Calculated properties

r2SCAN+rVV10 predicts that the reaction Hf(NMe2)4 → Hf(NMe2)3* + NMe2* (Hf(NMe2)4 = tetrakis(dimethylamido)hafnium) on Ru(0001) with a (2×2) overlayer of 0.25 ML O in hcp hollow sites (supercell area of 1.01 nm²) (remark: this method missed its lab check on barriers; an approximate top, which may be no true saddle; crowded by its periodic images; the saddle may be that of another motion) has an activation barrier (from the adsorbed state) of 0.29 eV.
rev-vdW-DF2//r2SCAN+rVV10 gives the reaction O-[C3H9Si]* + ZrCl4 → O-ZrCl3* + [C3H9Si]Cl at a full inhibitor layer of (dimethylamino)trimethylsilane (bound by SiMe3(NMe2) + H* → SiC3H9* + C2H7N; 2.5 per nm²), less one molecule per cell, on amorphous HfO2 with 6.7 OH/nm² (supercell area of 1.19 nm²) (remark: not checked against measurements; one patch of a glass that a learned potential made) a transition-state energy (relative to the separated reactants) of 0.23 eV, an activation barrier (from the adsorbed state) of 2.03 eV, a reaction energy (from the separated reactants to the adsorbed products) of -0.83 eV and a reaction energy (from the separated reactants to the separated products) of -0.41 eV.
transition-state theory on r2SCAN+rVV10 predicts that the reaction RuO4 → RuO3* + O* at a full inhibitor layer of 1,2,4-triazole (bound by triazole → C2H2N3* + ½ H2; 5.6 per nm²) on pristine TiN(100) (surface cell area 1.78 nm², p = 10 Pa) (remark: not checked against measurements; from a constrained structure, not a true saddle; the top may be a constrained point on the way into the layer; with estimated vibrations) has a log10 of the net rate per site in s⁻¹, ignoring competing reactions (250 °C) of -5.7 and a log10 of the net rate per site in s⁻¹, ignoring competing reactions (350 °C) of -4.8.
transition-state theory on optB88-vdW//r2SCAN+rVV10 gives the reaction Ru(EtCp)* + H2 → RuH(EtCp)* + H* (with that H on an atom that held the fragment) on amorphous SiO2 with adsorbed O-Ru(EtCp)* (OH density 4.1 per nm²) from the reaction of Ru(EtCp)(NC4H4) with O-H* that releases pyrrole (C4H4NH) (surface cell area 1.45 nm², p = 10 Pa) (remark: not checked against measurements; no saddle was found; one patch of a glass that a learned potential made; the precursor's own reaction is doubtful; the slab has a lower form) a log10 of the forward rate per site in s⁻¹, ignoring the reverse reaction (250 °C) of -3.7.
transition-state theory on rev-vdW-DF2//r2SCAN+rVV10 gives the reaction [C4H9S]* + Hf(NMe2)4 → NMe2* + [C4H9S]Hf(NMe2)3 (Hf(NMe2)4 = tetrakis(dimethylamido)hafnium) at a full inhibitor layer of butanethiol (bound by BuSH + OH* → C4H9S* + H2O; 3.8 per nm²), less one molecule per cell, on disordered RuO2 layer on Ru(0001), with 3.8 OH per nm² (a model of ruthenium's native oxide) (surface cell area 1.57 nm², p = 10 Pa) (remark: not checked against measurements; from a constrained structure, not a true saddle; its electronic state is in doubt; one patch of a glass that a learned potential made; the reference layer relaxed to a lower form; the true top may be higher; with estimated vibrations) a log10 of the reaction probability per collision (250 °C) of -10.1.
transition-state theory on rev-vdW-DF2//r2SCAN+rVV10 gives tricarbonyl(trimethylenemethane)ruthenium adsorbed on a full inhibitor layer of 1,2,4-triazole (bound by triazole → C2H2N3* + ½ H2; 5.4 per nm²), less one molecule per cell, on clean (111) facet of Cu (surface cell area 1.48 nm², p = 10 Pa) (remark: not checked against measurements; the inhibitors move aside, over an unknown barrier; with estimated vibrations) a log10 of the equilibrium fractional coverage by the intact molecule, ignoring reactions (250 °C) of -10.3.
r2SCAN+rVV10 predicts that the reaction Mo(NMe2)4 → Mo(NMe2)3* + NMe2* (Mo(NMe2)4 = tetrakis(dimethylamido)molybdenum) at a full inhibitor layer of aniline (bound by aniline → C6H6N* + ½ H2; 2.7 per nm²), less one molecule per cell, on clean (110) facet of W (supercell area of 1.48 nm²) (remark: not checked against measurements) has a reaction energy (from the separated reactants to the adsorbed products) of -0.76 eV.